ordered Na0.5Li0.5H in #123 (-1% biaxial strain in the (001) plane) was studied in DFT (PBEsol), where its hole effective mass (harmonic mean over directions) equals 0.634 m_0, its strain energy equals 0.802 meV/atom and its mean in-plane stress (negative in compression) equals -0.712 GPa. SnFe6LiGe3 in #160 (-0.8% biaxial strain in the (0001) plane) was studied in DFT (PBE), where its mean density of states in a window of roughly ±0.4 eV centred on E_F equals 0.759 states/eV per atom, its degree of spin polarisation around E_F equals -35.49 %, its highest spin magnetic moment among all atomic sites equals 2.105 Bohr magnetons, its strain energy equals 1.453 meV/atom and its mean in-plane stress (negative in compression) equals -2.104 GPa. Ni5Sr in #191 was studied in PET-OMat-S (machine-learned potential) (remark: without LO-TO splitting), where its highest phonon wavenumber at q = 0 (without LO–TO splitting) equals 277 cm^-1. rutile RuO2 (+1.2% biaxial strain in the (001) plane) was studied in DFT (PBEsol), where its mean density of states in a window of roughly ±0.2 eV centred on E_F equals 0.611 states/eV per atom, its strain energy equals 3.467 meV/atom and its mean in-plane stress (negative in compression) equals 4.743 GPa. Ag5PS4Cl2 in Amm2 (+1.6% biaxial strain in the (010) plane) was studied in DFT (PBE), where its lowest optical-branch frequency at the BZ center (negative for an imaginary mode) equals 17.22 cm^-1, its average electronic part of the relative permittivity equals 6.137 and its directionally averaged long-wavelength refractive index equals 2.477. Within DFT (PBE), a freestanding sheet of Cd2Mg2I5Cl3 (+2% biaxial strain in its plane) is found to have an electron affinity of 3.93 eV. TaZrGe2Si2 in #5 was studied in SevenNet-0 (machine-learned potential) (remark: without LO-TO splitting), where its highest phonon wavenumber at q = 0 (without LO–TO splitting) equals 285 cm^-1. AlIr in #221 (on the lattice of NiAl) was studied in DFT (PBE), where its mean density of states in a window of roughly ±0.2 eV centred on E_F equals 0.198 states/eV per atom, its average Fermi velocity equals 5.591 10⁵ m/s, its G_VRH equals 153.7 GPa, its Hill-averaged Young's modulus equals 407.8 GPa, its second-order elastic constant C11 equals 529.0 GPa and its second-order elastic constant C12 equals 324.6 GPa. Au2PtMn3Sb3 in #156 was studied in DFT (PBEsol), where its density equals 9.999 g/cc, its avg. NN distance r_NN equals 2.691 Å, its lattice parameter along the a axis equals 4.439 Å, its unit-cell parameter c equals 10.89 Å and its average of the 8 shortest interatomic distances from the Au site equals 2.740 Å. Within DFT (PBEsol), ordered SnS0.5Se0.5 in #12 is found to have an average of the 6 shortest interatomic distances from the Sn site of 2.920 Å. Within SevenNet-l3i5 (machine-learned potential), In3PAs2 in P3m1 is found to have a volume of 28.6 Å3/atom. Within MACE-MPA-0 (machine-learned potential), Nb2RuPt in P4/mmm is found to have a lowest optical-branch frequency at the BZ center (negative for an imaginary mode) of 70.38 cm^-1. Within DFT (PBE), PdCoSi4 in P4/mmm is found to have a density of 5.338 g/cc, an avg. NN distance r_NN of 2.359 Å, a lattice parameter along the a axis of 3.810 Å, a unit-cell parameter c of 5.950 Å and an average of the 8 shortest interatomic distances from the Pd site of 2.511 Å. ordered Ta0.5Nb0.5P in #187 was studied in PET-OMat-S (machine-learned potential), where its heat of formation equals -0.96 eV atom⁻¹. Within DFT (PBEsol), Cd4SeTe3 in I-42m is found to have a hole effective mass (harmonic mean over directions) of 0.136 m_0. YNa2Te2F in #65 was studied in r2SCAN meta-GGA, where its heat of formation equals -1.92 eV atom⁻¹.